First-principles data

Sr3CaHf2Sn2O12 [P-4] was studied in PBE0 (remark: doubtful: it includes the strain energy of another functional's geometry), where its ΔE_mix vs. I4/m Sr2HfSnO6 and I4/m Ca2HfSnO6 equals 3.887 meV/atom.
SrCaHfSnO6 [I-4] was studied in PW91 (remark: doubtful: it includes the strain energy of another functional's geometry), where its ΔE_mix vs. I4/m Sr2HfSnO6 and I4/m Ca2HfSnO6 equals 0.823 meV/atom.